r²SCAN+rVV10 gives Y-doped anatase TiO2 with 1 Y on the Ti sublattice and 1 Li at interstitial sites per 8 f.u. (most stable of the configurations tested, unstressed, P1 space group, axes in the ideal anatase setting with a ≤ b) (remark: not checked against measurements; functionals give different space groups; the cell is polar, so this may be a frozen ferroelectric's response; includes local shifts around the defects) an ionic contribution to the polarization based on formal charges of 12.8 μC/cm². r²SCAN+rVV10 predicts that a superlattice of alternating rutile TiO2 and ZrO2 layers in the (100) orientation (alternating 3 and 3 cation layers, zero stress, space group P2, axes of the ideal rutile cell) (remark: not checked against measurements; the cell is polar, so this may be a frozen ferroelectric's response; undoped rutile TiO2 comes out much too soft) has an ionic contribution to the polarization based on formal charges of 21.2 μC/cm². LDA predicts that rutile TiO2 with 2 Al for Ti and 1 Mo for Ti in 8 formula units (lowest arrangement found, stress-free, space group Imm2, the ideal rutile cell's axes a ≤ b) (remark: not checked against measurements; the cell is polar, so this may be a frozen ferroelectric's response; undoped rutile TiO2 comes out much too soft; includes local shifts around the defects) has an ionic contribution to the polarization based on formal charges of 6.9 μC/cm². PBEsol predicts that the anatase polymorph of TiO2 with 1 O-site vacancy and substitution of 1 Ti by Pb per 8 formula units (stress-free Cm phase, most stable arrangement tested, ideal anatase frame with a ≤ b) (remark: not checked against measurements; the anatase cell is partly reconstructed; an anion lies between two sites, so this means little; the cell is polar, so this may be a frozen ferroelectric's response; includes local shifts around the defects) has an ionic contribution to the polarization based on formal charges of 38.6 μC/cm². PBEsol gives rutile TiO2 codoped with 2 In_Ti and 1 W_Ti per 8 f.u. (most stable configuration found, fully relaxed cell, orthorhombic Imm2, parent rutile axes with a ≤ b) (remark: not checked against measurements; the cell is polar, so this may be a frozen ferroelectric's response; undoped rutile TiO2 comes out much too soft; includes local shifts around the defects) an ionic contribution to the polarization based on formal charges of 13.9 μC/cm². LDA gives perovskite SrTiO3:Ba (3 Ba_Sr per 4 f.u.) (lowest arrangement found, (111) film at -2% biaxial strain, space group Pm, pseudocubic axes a ≤ b ≤ c) (remark: not checked against measurements; functionals disagree on how polar it is; for one orientation of the dopants; the cell is polar, so this may be a frozen ferroelectric's response; omits the quantum motion that keeps real SrTiO3 non-polar; includes local shifts around the defects) an ionic contribution to the polarization based on formal charges of 8.4 μC/cm². PBEsol gives perovskite SrTiO3:Ba (4 Ba_Sr per 8 f.u.) (one quasi-random cell, (001) film at +3% biaxial strain, space group Ama2, pseudocubic axes a ≤ b) (remark: not checked against measurements; for one orientation of the dopants; the cell is polar, so this may be a frozen ferroelectric's response; omits the quantum motion that keeps real SrTiO3 non-polar; includes local shifts around the defects) an ionic contribution to the polarization based on formal charges of 32.7 μC/cm². r²SCAN+rVV10 predicts that rutile TiO2 with 2 Sc for Ti and 1 O vacancy in 8 formula units (lowest arrangement found, (110) film clamped to the lattice of SnO2, space group Cm, the ideal rutile cell's axes a ≤ b) (remark: not checked against measurements; for one orientation of the dopants; the cell is polar, so this may be a frozen ferroelectric's response; undoped rutile TiO2 comes out much too soft; includes local shifts around the defects) has an ionic contribution to the polarization based on formal charges of 3.0 μC/cm². PBEsol predicts that perovskite-phase CaTiO3 with La occupying 3 of the Ca sites and Al occupying 3 of the Ti sites in 8 formula units (one special quasirandom structure, stress-free, space group P1, pseudo-cubic axes ordered a ≤ b ≤ c) (remark: not checked against measurements; the perovskite cell's tilts and polarity may come from its cation order; the cell is polar, so this may be a frozen ferroelectric's response; includes local shifts around the defects) has an ionic contribution to the polarization based on formal charges of 5.5 μC/cm². LDA predicts that rutile TiO2 with 1 Ti replaced by Mg and 1 oxygen vacancy in a supercell of 12 formula units (most favorable arrangement found, cell and ions relaxed, space group Pm, axes referred to ideal rutile, a ≤ b) (remark: not checked against measurements; the cell is polar, so this may be a frozen ferroelectric's response; undoped rutile TiO2 comes out much too soft; includes local shifts around the defects) has an ionic contribution to the polarization based on formal charges of 11.8 μC/cm². r²SCAN+rVV10 gives perovskite BaTiO3 with 1 Sc for Ti and 1 Ta for Ti in 8 formula units (lowest arrangement found, stress-free, space group Cm, pseudocubic axes a ≤ b ≤ c) (remark: not checked against measurements; the cell is polar, so this may be a frozen ferroelectric's response; includes local shifts around the defects) an ionic contribution to the polarization based on formal charges of 18.5 μC/cm². r²SCAN+rVV10 predicts that perovskite SrTiO3 ((001) film clamped to the lattice of LaNiO3, space group I4cm, pseudocubic axes a ≤ b) (remark: not checked against measurements; the cell is polar, so this may be a frozen ferroelectric's response; omits the quantum motion that keeps real SrTiO3 non-polar) has an ionic contribution to the polarization based on formal charges of 17.2 μC/cm². LDA gives perovskite SrTiO3 ((001) film at +2% biaxial strain, space group Ima2, pseudocubic axes a ≤ b) (remark: not checked against measurements; the cell is polar, so this may be a frozen ferroelectric's response; omits the quantum motion that keeps real SrTiO3 non-polar) an ionic contribution to the polarization based on formal charges of 22.6 μC/cm². r²SCAN+rVV10 gives perovskite BaTiO3 with 2 substitutional Y_Ba and 1 V_Ba in 8 formula units (stress-free P4mm structure, most stable ordering found, pseudocubic frame with a ≤ b ≤ c) (remark: not checked against measurements; functionals give different forms of the perovskite cell; the cell is polar, so this may be a frozen ferroelectric's response; includes local shifts around the defects) an ionic contribution to the polarization based on formal charges of 52.9 μC/cm². PBEsol predicts that the rutile polymorph of TiO2 ((100) film strained 50% of the way to the lattice of IrO2, space group Pnn2, the ideal rutile cell's axes) (remark: not checked against measurements; functionals give different space groups; the cell is polar, so this may be a frozen ferroelectric's response; undoped rutile TiO2 comes out much too soft) has an ionic contribution to the polarization based on formal charges of 29.8 μC/cm². PBEsol predicts that perovskite SrTiO3:Zr (1 Zr_Ti per 4 f.u.) ((111) film biaxially strained by -2%, P1 structure, pseudo-cubic cell with a ≤ b ≤ c) (remark: not checked against measurements; for one orientation of the dopants; the cell is polar, so this may be a frozen ferroelectric's response; omits the quantum motion that keeps real SrTiO3 non-polar; includes local shifts around the defects) has an ionic contribution to the polarization based on formal charges of 8.6 μC/cm². PBEsol gives anatase TiO2 with 2 Gd for Ti and 1 O vacancy in 12 formula units (lowest arrangement found, stress-free, space group P1, the ideal anatase cell's axes a ≤ b) (remark: not checked against measurements; the anatase cell is partly reconstructed; an anion lies between two sites, so this means little; the cell is polar, so this may be a frozen ferroelectric's response; includes local shifts around the defects) an ionic contribution to the polarization based on formal charges of 22.4 μC/cm². PBEsol predicts that the anatase polymorph of TiO2 with 1 O-site vacancy and substitution of 2 Ti by La per 16 formula units (most stable of the configurations tested, unstressed, P1 space group, axes in the ideal anatase setting with a ≤ b) (remark: not checked against measurements; the anatase cell is partly reconstructed; an anion lies between two sites, so this means little; functionals give different space groups; the cell is polar, so this may be a frozen ferroelectric's response; includes local shifts around the defects) has an ionic contribution to the polarization based on formal charges of 15.3 μC/cm². PBEsol gives perovskite BaTiO3:Zr (1 Zr_Ti per 8 f.u.) (stress-free R3m crystal, a ≤ b ≤ c along the pseudocubic cell edges) (remark: not checked against measurements; the cell is polar, so this may be a frozen ferroelectric's response; includes local shifts around the defects) an ionic contribution to the polarization based on formal charges of 21.5 μC/cm². LDA predicts that rutile-structured TiO2 with Ti-site Ce substitution (2 in 8 f.u.) (stress-free P1 structure, single quasirandom configuration, undistorted rutile axes chosen so that a ≤ b) (remark: not checked against measurements; the rutile cell is partly reconstructed; the cell is polar, so this may be a frozen ferroelectric's response; undoped rutile TiO2 comes out much too soft; includes local shifts around the defects) has an ionic contribution to the polarization based on formal charges of 11.8 μC/cm². r²SCAN+rVV10 gives rutile-structured TiO2 with Ti-site Si substitution (1 in 8 f.u.) ((101) epi layer, fully strained to MoO2, sp. gr. P1, a, b, c directions of the ideal rutile cell) (remark: not checked against measurements; the cell is polar, so this may be a frozen ferroelectric's response; undoped rutile TiO2 comes out much too soft; includes local shifts around the defects) an ionic contribution to the polarization based on formal charges of 5.1 μC/cm². PBEsol predicts that PbTiO3 with the perovskite structure ((001) film, biaxial ε_∥ = +1%, SG Amm2, pc axes a ≤ b) (remark: not checked against measurements; the cell is polar, so this may be a frozen ferroelectric's response) has an ionic contribution to the polarization based on formal charges of 50.2 μC/cm². PBEsol predicts that perovskite BaTiO3 with 2 Ca for Ba in 8 formula units (one quasi-random cell, stress-free, space group P4mm, pseudocubic axes a ≤ b ≤ c) (remark: not checked against measurements; the perovskite cell's tilts and polarity may come from its cation order; the cell is polar, so this may be a frozen ferroelectric's response; includes local shifts around the defects) has an ionic contribution to the polarization based on formal charges of 30.2 μC/cm². PBEsol gives rutile TiO2 with 2 Y for Ti and 1 O vacancy in 8 formula units (lowest arrangement found, (110) film at -2% biaxial strain, space group Cm, the ideal rutile cell's axes a ≤ b) (remark: not checked against measurements; for one orientation of the dopants; the cell is polar, so this may be a frozen ferroelectric's response; its symmetry isn't settled; undoped rutile TiO2 comes out much too soft; includes local shifts around the defects) an ionic contribution to the polarization based on formal charges of 7.5 μC/cm².